Calculated properties

According to TASK, silicon diselenide (Ibam, No. 72) has an optical transition energy (median) of 8.032 eV.